Calculated properties

Crystal  Case  Theory  Mean length of the bonds involved in the stretch [angstrom]
α-cristobalite SiO2(101) with a single-silanol density of 4.9 nm⁻²  band of the Si-O stretch of OH bonded to Si (mixed with the motion of the slab's own bonds; bend of OH bonded to Si; 7 modes per cell) at the reacting site before the step Hf-O-H* + HfCl4 → Hf-O-HfCl3* + HCl (earlier: HfCl4 binds at O-H and loses Cl as HCl, then H2O replaces the grafted group's Cl with OH, releasing HCl (three times)), A_cell = 1.6 nm²  rev-vdW-DF2  1.634